DFT results

Crystal & Space group & Theory & Net moment [μB/atom] \\
\hline
Cu$_3$Co$_4$Si & I4/mmm & optPBE-vdW & 0.42 \\